Calculated properties

1. diamond(100)-(2×1):F, one F on each dimer atom, etch step (*C)2(*CF)CF + F(g) → (*C)(*CF)CF2 + *C• (F• breaking the C-C back bond), cell area 1.01 nm²: transition-state theory on rev-vdW-DF2//r2SCAN+rVV10 (remark: r2SCAN+rVV10 missed its lab check on barriers; semilocal DFT tends to lower or remove radicals' barriers) log10 of the rate of crossing the barrier in s⁻¹ (from the gas at 1 Torr, per free site, 25 °C) -36.2, log10 of the rate of crossing the barrier in s⁻¹ (from the gas at 1 Torr, per free site, 250 °C) -19.1, log10 of the rate of crossing the barrier in s⁻¹ (from the gas at 1 Torr, per free site, 600 °C) -10.0, log10 of the rate constant of crossing the barrier in s⁻¹ (from the adsorbed state, 25 °C) -30.3
2. CO2* dissociation to CO* + O* on the Ni/Si termination of NiSi(111), CO-precovered at 8.6 nm⁻², A = 1.16 nm²: harmonic transition-state theory on RPBE//rev-vdW-DF2 (remark: the layer rearranges into a higher form than its reference, and a lower one may exist; the reactant is unbound in this method, so this means little) log10 of the forward rate constant in s⁻¹ (200 °C) 8.4, log10 of the forward rate constant in s⁻¹ (300 °C) 9.2, log10 of the forward rate constant in s⁻¹ (400 °C) 9.8
3. SiC in No. 216, nitrogen on the carbon site at the undissociated screw dislocation, Burgers vector 1/2⟨110⟩, line along ⟨110⟩, core structure: glide set, reconstructed with a double period, one defect per 12.3 Å of line: HSE06 on r2SCAN geometries (remark: the same calculation in r2SCAN missed its lab check in Si; for the charge and state that HSE06 prefers) binding energy to the dislocation (positive if they attract, Fermi level 0.49 eV above the valence band) 0.35 eV, binding energy to the dislocation (positive if they attract, Fermi level 2.23 eV above the valence band) 1.29 eV
4. GeSe glass, one N2 molecule, at one cell's bottleneck, in a ring of 9 Ge and 6 Se atoms, centred 2.09 Å from the nearest atom of the undisturbed glass, closest contact N to Ge 2.50 Å, at the transition state: r2SCAN+rVV10 (remark: a learned potential made the glass; a lower path may be missing; the top is approximate, as no saddle converged) Bader charge of the molecule -0.22 e, bond length in the molecule 1.126 Å, largest displacement of an atom of the glass 0.73 Å, strain energy of the glass 0.96 eV
5. I-covered Ti(0001) (0.8 I atoms per nm² on the terrace), etch step *TiI3 + *I → TiI4(g) (the Ti is an adatom, and takes I from the terrace), cell area 1.19 nm²: RPBE//r2SCAN+rVV10 (remark: not checked against measurements; its electronic state is in doubt; r2SCAN+rVV10's magnetism here may be an artefact) activation barrier 0.42 eV, reverse barrier (from the adsorbed products) 0.03 eV, overall barrier (largest rise from any state to a later one, desorption included) 4.54 eV
6. saddle point for the gas-phase Co(CH2CHCH2)(CO)3 + Al(C2H5)3 → Co(C2H5)(CO)3 + Al(CH2CHCH2)(C2H5)2 ligand-exchange reaction, singlet PES, step 1/2: ωB97X-D3(BJ) Al-C distance (bond that the reaction forms) 2.60 Å, Al-C Mayer bond order (bond that the reaction forms) 0.43
7. WO3 in No. 14, Br substituting for O (Br_O), 4e Wyckoff site, 2 W neighbours, mean distance 1.97 Å: r2SCAN with HSE06 band edges (remark: a charge may not be stable; an unsure finite-size correction; the host's gap is unsure; this method missed its lab check) transition level above valence band (+5/+3) 1.13 eV, transition level below conduction band (+5/+3) 1.97 eV
8. monoclinic HfO2 in P21/c, In on Hf's site next to In on Hf's site, in its lowest form at each charge: r2SCAN meta-GGA (remark: not checked against measurements) lowest principal value of the elastic dipole (positive if it expands the crystal) (charge 0) 1.9 eV, middle principal value of the elastic dipole (positive if it expands the crystal) (charge 0) 9.6 eV, highest principal value of the elastic dipole (positive if it expands the crystal) (charge 0) 15.1 eV
9. reaction AlH(CH3)2I* + Cu* → Al(CH3)2I* + CuH* on Al/Cu-terminated θ-CuAl2(101): r2SCAN+rVV10//rev-vdW-DF2 (remark: this method puts whole depositions too far uphill; a bond is so stretched that an adsorbate may be little more than its pieces; an adsorbate has partly split) reaction energy (each species adsorbed separately) 0.27 eV
10. amorphous 1:3:6 indium-gallium-zinc oxide, Zn atom (bonded to 4 O; to 5 O without the defect; 3.15 Å from the defect) at interstitial H (charge -1; as a hydroxyl; nearest metals Zn at 2.4 Å, Ga at 2.4 Å, Ga at 2.6 Å, Ga at 2.8 Å and Zn at 3.1 Å): HSE06 on r2SCAN geometries (remark: such values missed their lab check; a learned potential made the glass; metals trap two of the electrons, and in HSE06 such forms are almost never as stable as charge +1) quadrupole coupling C_Q of ⁶⁷Zn -19.3 MHz
11. MgO(111) with a bridging OH density of 13.1 nm⁻², band of the bend of OH bonded to Hf and three Mg (one mode per cell) at the reacting site after the step O-H* + Hf(NMe2)4 → O-Hf(NMe2)3* + HNMe2, simulation cell of 0.9 nm²: DFT (PBEsol) (remark: such values missed their lab check in r2SCAN+rVV10; the product may have lower forms) harmonic wavenumber 786 cm-1
12. TaC in No. 225, free-standing (100) slab, 1.12 nm thick,, thickness of 5 atomic planes: r2SCAN meta-GGA relaxed interlayer spacing (layers 1 and 2 from the top) 2.205 Å, relaxed interlayer spacing (layers 2 and 3 from the top) 2.232 Å, relaxed interlayer spacing (layers 3 and 4 from the top) 2.232 Å
13. gaseous ScEt(OH), name: ethyl(hydroxo)scandium: ωB97M-V//ωB97X-D3(BJ) (remark: not checked against measurements) adiabatic ionization energy 5.57 eV
14. the gas-phase dissociative ionization e⁻ + W(CO)5(PMe3) → W(CO)4(PMe3)⁺ + CO + 2 e⁻: B2GP-PLYP-D3(BJ)//ωB97X-D3(BJ) (remark: not checked against measurements) thermochemical threshold energy at 0 K 9.51 eV
15. α-TeO2, Se substituting for O (Se_O), chemical potentials referenced to the elemental phases: rev-vdW-DF2 with HSE06 band edges (remark: not checked against measurements) formation energy with Fermi level in mid gap 3.18 eV, most stable charge with Fermi level in mid gap 0.00 e
16. bare GaAs(110), reaction H2 → H* + H* (dissociative adsorption), 1.35 nm² cell: transition-state theory on r2SCAN+rVV10 (remark: this method missed its lab check on barriers) log10 of the rate of crossing the barrier in s⁻¹ (from the gas at 1 Torr, per free site, 100 °C) -12.1, log10 of the rate of crossing the barrier in s⁻¹ (from the gas at 1 Torr, per free site, 200 °C) -8.8, log10 of the rate of crossing the barrier in s⁻¹ (from the gas at 1 Torr, per free site, 300 °C) -6.6, log10 of the rate of crossing the barrier in s⁻¹ (from the gas at 1 Torr, per free site, 400 °C) -5.0
17. β-Si3N4(0001) with 6.0 NH2 and 6.0 NH per nm², etch step (*N)2(*NH)SiCl + Cl2(g) → (*N)(*NH)SiCl2 + *NCl (Cl2 breaking the Si-N back bond (to *N)), 1.50 nm² cell: HSE06-D3(BJ)//r2SCAN+rVV10 with a ωB97M-V cluster correction (remark: not checked against measurements) adsorption energy before reaction (negative if bound) -0.49 eV, reaction energy (from the separated reactants to the product) 3.02 eV
18. boron interstitial in the subsurface region of W(100), B in its lowest-energy position at depths up to 2.15 Å, 1.2 atoms nm⁻²: rev-vdW-DF2 (remark: a host atom moved far off its site) largest displacement of a host atom 1.49 Å, strain energy of the host lattice 2.06 eV
19. diffusion of the Ti self-interstitial along the Σ5 (310)[001] symmetric tilt grain boundary in rock-salt TiN: DFT (PBEsol) (remark: not checked against measurements) migration barrier (along [001]) 2.75 eV, migration barrier (along [1-30]) 2.53 eV, migration barrier in the easiest direction minus the bulk's 2.44 eV, migration barrier in the easiest direction minus the bulk's, plus the segregation energy -5.52 eV
20. elementary step SiH2I2* → SiHI2* + H* on TaSi2(10-12) (Si termination) with N(CH3)2 pre-adsorbed at 3.9 per nm², A = 1.53 nm²: rev-vdW-DF2 (remark: this method missed its lab check on clean surfaces' barriers; an adsorbed state may be short-lived; it may split as it lands; the layer rearranges into a higher form than its reference, and a lower one may exist; the barrier may be far too high, as the top wasn't joined to the reactant; no saddle, as the path falls straight to the products) energy of the proposed path's top above the adsorbed reactant 0.63 eV
21. hydroxylated α-cristobalite SiO2(101) (single silanols, 4.9 OH/nm²), band of the antisymmetric C-H stretch of CH3 bonded to Si (6 modes per cell) at the reacting site before the step O-SiMe3* + AlMe2(OiPr) → O-AlMe(OiPr)* + SiMe4 (earlier: SiMe3(NMe2) binds at O-H and loses NMe2 as HNMe2), simulation cell of 1.6 nm²: DFT (PBEsol) (remark: not checked against measurements) infrared intensity (per cell, field normal to the surface) 7.8 km/mol
22. solid Cr(C5H7O3)3 (C5H7O3 has SMILES COC(=O)C=C(C)[O-]), hypothetical molecular crystal isostructural with its aluminum counterpart, space group P-1, 2 formula units per primitive cell: rev-vdW-DF2 density 1.461 g/cm³, lowest optical phonon wavenumber at Γ 26 cm-1
23. 6-cation-layer rutile (P42/mnm) GeO2(110) slab in vacuum, unpassivated slab, 2×1 in-plane supercell, 1 Hf in place of Ge per 36 Å², dopants mid-slab: r2SCAN+rVV10 (remark: not checked against measurements; the k-mesh can miss a band edge) ionisation energy (face with the higher vacuum level) 8.19 eV, ionisation energy (face with the lower vacuum level) 8.16 eV, electron affinity (face with the higher vacuum level) 6.01 eV, electron affinity (face with the lower vacuum level) 5.98 eV, calculated band gap (counting any surface states) 2.2 eV
24. monolayer ZrS2 on a polar monolayer of CuGaP2Se6, √3×√3 on 1×1 cells, rotated by 30°, the polar layer strained to fit, the polar layer's dipole towards ZrS2, which lies on its side with the Cu: rev-vdW-DF2 with spin-orbit coupling (remark: not checked against measurements) valence band maximum relative to the vacuum above (at Γ in the supercell's folded zone) -5.686 eV, share of the valence band maximum on layer 1 from the bottom 99 %, share of the valence band maximum on layer 2 from the bottom 1 %, conduction band minimum relative to the vacuum above (at M in the supercell's folded zone) -5.494 eV, share of the conduction band minimum on layer 1 from the bottom 3 %, share of the conduction band minimum on layer 2 from the bottom 97 %